| Formula | Space group | System | Functional | Result |
|---|---|---|---|---|
| rhombohedral MnB2GeO6 | R-3 | ferromagnetic | PBEsol | volume 9.1 Å³/atom |
| monoclinic Na2SrCaMg2Si2N6 | C2 | - | PBEsol | electron effective mass 0.36 m_e |